Computed values

When As$_3$InPd$_4$Sr$_2$ in #115 is calculated with r2SCAN meta-GGA, the ⟨V$_{Bader}$⟩(Sr) is 18.4 Å^3, the ⟨V$_{Bader}$⟩(Pd) is 20.9 Å^3, the ⟨V$_{Bader}$⟩(In) is 20.2 Å^3 and the ⟨V$_{Bader}$⟩(As) is 21.7 Å^3.

We ran r2SCAN meta-GGA on FeNi5Pt6 in Immm and found that its ⟨V$_{Bader}$⟩(Fe) is 9.3 Å^3, its ⟨V$_{Bader}$⟩(Ni) is 10.0 Å^3 and its ⟨V$_{Bader}$⟩(Pt) is 16.6 Å^3.

We ran r2SCAN meta-GGA on AgAl$_4$IrY$_2$ in #38 and found that its ⟨V$_{Bader}$⟩(Y) is 16.0 Å^3, its ⟨V$_{Bader}$⟩(Ir) is 37.6 Å^3, its ⟨V$_{Bader}$⟩(Ag) is 29.8 Å^3 and its ⟨V$_{Bader}$⟩(Al) is 13.7 Å^3.

When B$_9$Ba$_3$InO$_{18}$ in #176 is calculated with r2SCAN meta-GGA, the ⟨V$_{Bader}$⟩(Ba) is 24.3 Å^3, the ⟨V$_{Bader}$⟩(In) is 11.4 Å^3, the ⟨V$_{Bader}$⟩(B) is 1.5 Å^3 and the ⟨V$_{Bader}$⟩(O) is 15.0 Å^3.